Computed values

single Mo adatom on Ta(110) with 0.25 ML Al substituted into the top layer / r²SCAN+rVV10 (remark: the added element's arrangement is assumed) / energy change on exchange with a surface atom -1.013 eV
one Mo adatom on the Cu(110) surface biaxially compressed by 3% / r²SCAN+rVV10 (remark: the adatom is metastable, as it's lower once it enters or rearranges the surface; the adatom is partly embedded, or the surface buckles under it) / energy change on exchange with a surface atom -0.016 eV
a single W adatom on Mo(110) with Si in a quarter of its top layer / r²SCAN+rVV10 (remark: the added element's arrangement is assumed) / energy change on exchange with a surface atom -1.588 eV
a single Cu adatom on W(110) with Ge in a quarter of its top layer / r²SCAN+rVV10 (remark: the added element's arrangement is assumed) / energy change on exchange with a surface atom -0.373 eV
a single Co adatom on one layer of pseudomorphic Au on Ru(0001) / r²SCAN+rVV10 (remark: the added element's arrangement is assumed) / energy change on exchange with a surface atom -1.262 eV